the gas-phase dissociative ionization e⁻ + WF4Cl2 → WF4Cl + Cl⁺ + 2 e⁻
functional: PBE0-D3(BJ)//ωB97X-D3(BJ)
remark: not checked against measurements
thermochemical onset at 0 K: 15.94 eV

amorphous 10:1:1 indium-gallium-zinc oxide, O atom (bonded to 3 In; 2.93 Å from the defect) at interstitial H (charge -1; as a hydroxyl; nearest metals In at 2.6 Å, Zn at 2.6 Å, In at 2.7 Å, In at 2.8 Å and Zn at 2.9 Å)
functional: DFT (r2SCAN)
remark: not checked against measurements; a learned potential made the glass; it may ionize in a larger cell; metals trap two of the electrons, and in HSE06 such forms are almost never as stable as charge +1; without the cell's charged background, about 0.2 eV higher per unit of positive charge; with the core hole its sign may differ
initial-state O 1s binding energy relative to the average for oxygen in the defect-free film: -0.38 eV
initial-state oxygen 1s core-electron binding energy minus that of the same atom without the defect: -0.22 eV

amorphous 2:1:2 indium-gallium-zinc oxide, O atom (bonded to 2 In, 1 Ga and 1 Zn; to 2 In and 1 Zn without the defect; 2.94 Å from the defect) at an O vacancy holding one H (charge -1; as H on metal; the missing O was bonded to 3 In; nearest metals In at 2.1 Å, In at 2.1 Å, In at 2.2 Å, Ga at 3.3 Å and In at 3.3 Å)
functional: DFT (r2SCAN)
remark: not checked against measurements; a learned potential made the glass; metals trap two of the electrons, and in HSE06 such forms are almost never as stable as charge +1; without the cell's charged background, about 0.2 eV higher per unit of positive charge; with the core hole its sign may differ
initial-state O 1s binding energy relative to the average for oxygen in the defect-free film: -0.36 eV
initial-state oxygen 1s core-electron binding energy minus that of the same atom without the defect: 0.22 eV

magnesium–silicon neutral-atom pair in isolation, unrestricted formalism, lowest electronic state obtained
functional: scalar-relativistic MP2
remark: unlike r2SCAN's
net number of unpaired electrons at 0.15 Å: 0.00